Simulation summary

formula  symmetry  system  functional  remark  result
monoclinic gallium sesquioxide  -  Sn on the Ga site paired with C on the O site, charge +1, at a 3-fold site of O and a 6-fold site of Ga, Cs symmetry  PBEsol at r2SCAN's lattice  -  C-O bond distance at the defect site 1.539 angstrom
amorphous InGaZnO$_4$ quenched at 270 K/ps  -  mean spectrum of 8 random O atoms, pristine, quenched model 3, 1 eV broadening, energies calibrated against the measured ZnO peak  LAK with a full core hole on r2SCAN geometries  not checked against measurements; a learned potential made the glass  O K-edge XANES peak cross-section (only peak) 0.87 Mb
borophosphosilicate glass with three B and two P to 14 Si (modelled as Si28B6P4O75)  -  one NO molecule, at one cell's bottleneck, in a ring of 7 Si, 1 B, 3 P and 11 O atoms, centred 2.27 Å from the nearest atom of the undisturbed glass, closest contact O to O 2.57 Å  r2SCAN+rVV10  not checked against measurements; the glass is a bond-switching model; the search can miss sites where the gas takes an electron or reacts  E$_{TS}$ − E$_{gas}$ for permeation (TS: highest point of the easiest path through the glass, gas: free-gas reference state) 0.25 eV; diffusion barrier (highest point on the lowest-barrier path through the glass, relative to the lowest-energy site) 0.62 eV; zero-point contribution to the permeation barrier 0.04 eV
bare Ir(111)  -  surface Ir atom (bonded to 9 Ir, and to Br of the adsorbate; level with the adsorbate-free surface's top heavy atom; one of 6 alike) beside reacted Br2 (split into 2 × Br (on Ir)), coverage 0.98 per nm²  r2SCAN on r2SCAN+rVV10 geometries  other products may be lower  Bader atomic charge q(Ir) in the electronic ground state 0.01 e; Bader atomic charge q(Ir) in the core-hole final state, hole charge counted -0.15 e; spread of the Ir 4f7/2 initial-state shifts across like atoms (highest minus lowest) 0.10 eV
amorphous mixed oxide of indium, gallium and zinc in the atomic proportions 3:1:2  -  O atom (bonded to 3 In and 1 Ga at 1.89 to 2.64 Å), melt-quench model no. 5, without defects  r2SCAN  such values missed their lab check; a learned potential made the glass  ¹⁷O quadrupole coupling C_Q (eQV_zz/h) 3.68 MHz; EFG asymmetry parameter η 0.48
ZrCp2Cl2 adsorbed on α-cristobalite SiO2(101) with 4.9 single silanols per nm²  -  0.61 intact molecules per nm²  rev-vdW-DF2//r2SCAN+rVV10  the same calculation in r2SCAN+rVV10 missed its lab check  electronic adsorption energy ΔE$_{ads}$, exothermic negative -0.80 eV
cadmium(II) telluride  F-43m  slip by 1/2[1-10] on (111), shuffle set, n = 2×10²⁰ cm⁻³  PBEsol on r2SCAN geometries  not checked against measurements  unstable SFE with out-of-plane relaxation only 442 mJ/m²
gaseous hmds  -  name: bis(trimethylsilyl)aminyl radical  ωB97X-D3(BJ)  -  least positive CH$_3$ fragment charge (Hirshfeld) -0.09 e; highest q$_{Hirshfeld}$ among the CH$_3$ groups -0.08 e; charge on each silicon atom by Hirshfeld partitioning 0.41 e; net Hirshfeld charge on the N atom -0.32 e; lowest Hirshfeld spin population among the CH$_3$ groups 0.00; max. Hirshfeld spin population per CH$_3$ group 0.04
Zr on N's site in free-standing monolayer ZrNCl (β)  -  -  HSE06  depends on the cell's size; the carrier is lower when delocalised; the same atoms are lower as another defect; such values missed their lab check  (0/−1) defect level above the top of the valence band 3.37 eV; (0/−1) defect level below the bottom of the conduction band -0.48 eV; vacuum-aligned ε(0/-1) -4.06 eV
alpha-Al2O3  R-3c  interstitial Ni, charge 0, atom: O with 4 Al at 1.82 to 2.08 Å and 1 Ni at 1.83 Å, 1.8 Å from the defect  PBEsol ΔSCF on r2SCAN geometries  such values missed their lab check  O 1s core-level shift relative to the perfect crystal 0.08 eV
a single Au adatom at an A step (with a square microfacet) of Co(0001)  -  -  RPBE  the same calculation in r2SCAN+rVV10 missed its lab check on barriers  terrace migration energy for hopping, upper terrace 0.078 eV; ledge diffusion barrier, hopping at the foot of the step 0.233 eV; downhill hopping barrier across the step, from the upper edge 0.312 eV; saddle-point energy for hopping down the step relative to the terrace-diffusion saddle point 0.105 eV; energy barrier for an adatom at the upper step edge to descend by exchange with a step-edge atom 0.598 eV; Ehrlich–Schwoebel barrier for exchange (step-descent saddle energy minus terrace saddle energy) 0.391 eV
B-ditantalum pentoxide  -  Al on the Ta site, Δμ$_i$ = 0 for all elements, relative to the elemental phases  rev-vdW-DF2 with HSE06 band edges  not checked against measurements  midgap formation energy 2.51 eV; energetically most favorable charge state, Fermi level halfway between VBM and CBM -2 e
amorphous mixed oxide of indium, gallium and zinc in the atomic proportions 5:1:6  -  Zn atom (neighbours O at 1.87, 1.91, 1.94 and 2.07 Å; H at 1.76 Å; nearest metal Zn at 2.79 Å; 1.76 Å from the defect) at interstitial H (charge 0; as H on metal; nearest metals Zn at 1.6 Å, Zn at 1.8 Å, Zn at 2.4 Å, Zn at 3.2 Å and Zn at 3.3 Å)  LAK on r2SCAN geometries  a learned potential made the glass; the structure isn't a minimum in HSE06; the isotropic part lacks core polarization; this form is never the stable one in HSE06  isotropic value of the ⁶⁷Zn hyperfine A tensor -52.0 MHz; smallest-magnitude principal component of the zinc-67 hyperfine interaction -24.4 MHz; ⁶⁷Zn HFC tensor principal value of intermediate magnitude -52.3 MHz; ⁶⁷Zn hyperfine coupling A$_{zz}$ (largest-magnitude principal value) -79.3 MHz
a-HfO$_2$/a-SiO$_2$ stack  -  added Ti atom (bonded to 6 O at 2.14 to 2.67 Å and 1 Si at 2.61 Å; at the interface) at Ti on Hf's site (charge -4; spin moment 2 μB; at the interface) in a stack  HSE06 ΔSCF  atoms' shifts narrowly missed their lab check; one small model of the interface; the mean of any spin-split line; includes a wider rearrangement of the stack; atoms move off their sites  Ti 2p3/2 core-electron binding energy (CEBE) relative to E$_v$ of amorphous HfO$_2$, after one-point calibration to experiment 450.17 eV
a-TiO$_2$ with a surface OH coverage of 4.1 per nm²  -  reaction Ru(PhEt)(Et-chd) → Ru(PhEt)* + Et-chd (Ru(PhEt)(Et-chd) = (1-ethyl-1,4-cyclohexadiene)(ethylbenzene)ruthenium), 1.46 nm² surface unit cell, gas-phase pressure of 10 Pa  transition-state theory on optB88-vdW//r2SCAN+rVV10  r2SCAN+rVV10 missed its lab check on sticking probabilities; a higher saddle may lie on the way; a lower path may exist; an upper limit; crowded by its periodic images; its electronic state is in doubt; may be too low, as electrons probably enter the slab's coarsely sampled conduction band; one patch of a glass that a learned potential made  lg(r$_{net}$ / s⁻¹) per site, competing pathways excluded, T = 150 °C -7.8; lg(r$_{net}$ / s⁻¹) per site, competing pathways excluded, T = 250 °C -3.1; lg(r$_{net}$ / s⁻¹) per site, competing pathways excluded, T = 350 °C -1.7; lg(r$_{net}$ / s⁻¹) per site, competing pathways excluded, T = 450 °C -1.0
reactant complex of the gas-phase ligand exchange Cu(acac)2 + BH3 → CuH(acac) + BH2OC(CH3)(CHC(CH3)(O))  -  doublet; acac: acetylacetonate  PW6B95-D3(BJ)//ωB97X-D3(BJ)  not checked against measurements  relative enthalpy ΔH at 298 K (isolated reactants taken as zero) -79.2 kJ mol⁻¹